| formula | method | remark | result |
|---|---|---|---|
| largely disordered AlLu on top of a-ZrO$_{2}$, with 4.5 interfacial O atoms per nm² | r²SCAN | a learned potential made the glass | work function Φ of the detached electrode 3.458 eV |
| BiPd on top of a-HfO$_{2}$ | r²SCAN | a learned potential made the glass | work function Φ of the detached electrode 4.108 eV; work of adhesion W$_{ad}$ for rigid separation 0.199 J m-2 |
| crystalline Hf$_{3}$ScN$_{4}$ on top of a-Al$_{2}$O$_{3}$, with 4.5 interfacial O atoms per nm² | r²SCAN | a learned potential made the glass | work function Φ of the detached electrode 4.954 eV |
| largely disordered LuRu on top of a-HfO$_{2}$ | r²SCAN | a learned potential made the glass | work function Φ of the detached electrode 3.154 eV; work of adhesion W$_{ad}$ for rigid separation 4.604 J m-2 |
| crystalline HfZrN$_{2}$ on top of a-Al$_{2}$O$_{3}$ | r²SCAN | a learned potential made the glass | work function Φ of the detached electrode 4.035 eV; work of adhesion W$_{ad}$ for rigid separation 1.278 J m-2 |
| crystalline Ti3Mo on amorphous Al2O3 with 2 O/nm² between them | r²SCAN | a learned potential made the glass | work function Φ of the detached electrode 4.130 eV; work of adhesion W$_{ad}$ for rigid separation 3.205 J m-2 |
| Cd$_{3}$Y on top of a-Al$_{2}$O$_{3}$ | r²SCAN | a learned potential made the glass | work function Φ of the detached electrode 3.213 eV; work of adhesion W$_{ad}$ for rigid separation 1.603 J m-2 |
| crystalline W$_{3}$Ru on top of a-ZrO$_{2}$, with 4.5 interfacial O atoms per nm² | r²SCAN | a learned potential made the glass | work function Φ of the detached electrode 5.557 eV; work of adhesion W$_{ad}$ for rigid separation 3.310 J m-2 |
| largely disordered PtSc on top of a-ZrO$_{2}$, with 4.5 interfacial O atoms per nm² | r²SCAN | a learned potential made the glass | work function Φ of the detached electrode 3.829 eV |
| largely disordered W$_{3}$Y on top of a-HfO$_{2}$ | r²SCAN | a learned potential made the glass | work function Φ of the detached electrode 3.257 eV; work of adhesion W$_{ad}$ for rigid separation 4.017 J m-2 |
| largely disordered Tl$_{3}$Mo on top of a-Al$_{2}$O$_{3}$ | r²SCAN | a learned potential made the glass | work function Φ of the detached electrode 3.615 eV; work of adhesion W$_{ad}$ for rigid separation 0.527 J m-2 |
| crystalline HfNbN$_{2}$ on top of a-HfSiO$_{4}$ | r²SCAN | a learned potential made the glass | work function Φ of the detached electrode 4.874 eV; work of adhesion W$_{ad}$ for rigid separation 0.814 J m-2 |
| largely disordered BeIr on top of a-ZrO$_{2}$, with 4.5 interfacial O atoms per nm² | r²SCAN | a learned potential made the glass | work function Φ of the detached electrode 5.059 eV |
| RhZn on top of a-ZrO$_{2}$ | r²SCAN | a learned potential made the glass | work function Φ of the detached electrode 4.233 eV; work of adhesion W$_{ad}$ for rigid separation 1.228 J m-2 |
| crystalline Cu on amorphous HfO2 with 4.5 O/nm² between them | r²SCAN | a learned potential made the glass | work function Φ of the detached electrode 5.857 eV; work of adhesion W$_{ad}$ for rigid separation 2.738 J m-2 |
| largely disordered Ti3Ca on amorphous HfO2 | r²SCAN | a learned potential made the glass | work function Φ of the detached electrode 3.174 eV; work of adhesion W$_{ad}$ for rigid separation 4.473 J m-2 |
| largely disordered LuTc on top of a-HfO$_{2}$, with 2 interfacial O atoms per nm² | r²SCAN | a learned potential made the glass | work function Φ of the detached electrode 3.475 eV; work of adhesion W$_{ad}$ for rigid separation 4.750 J m-2 |
| crystalline Zr$_{3}$Mo on top of a-HfSiO$_{4}$, with 2 interfacial O atoms per nm² | r²SCAN | a learned potential made the glass | work function Φ of the detached electrode 3.689 eV; work of adhesion W$_{ad}$ for rigid separation 2.538 J m-2 |
| CoTi on amorphous HfSiO4 | r²SCAN | a learned potential made the glass | work function Φ of the detached electrode 3.324 eV; work of adhesion W$_{ad}$ for rigid separation 2.103 J m-2 |
| NbV on amorphous Al2O3 | r²SCAN | a learned potential made the glass | work function Φ of the detached electrode 3.839 eV; work of adhesion W$_{ad}$ for rigid separation 2.644 J m-2 |
| AlSb on top of a-HfO$_{2}$ | r²SCAN | a learned potential made the glass | work function Φ of the detached electrode 4.188 eV; work of adhesion W$_{ad}$ for rigid separation 1.835 J m-2 |
| crystalline AgTa on top of a-Al$_{2}$O$_{3}$, with 4.5 interfacial O atoms per nm² | r²SCAN | a learned potential made the glass | work function Φ of the detached electrode 4.586 eV; work of adhesion W$_{ad}$ for rigid separation 2.268 J m-2 |
| CuTa on top of a-HfO$_{2}$ | r²SCAN | a learned potential made the glass | work function Φ of the detached electrode 4.049 eV; work of adhesion W$_{ad}$ for rigid separation 2.106 J m-2 |
| crystalline Ta$_{3}$NbC$_{4}$ on top of a-HfO$_{2}$ | r²SCAN | a learned potential made the glass | work function Φ of the detached electrode 3.570 eV; work of adhesion W$_{ad}$ for rigid separation 2.036 J m-2 |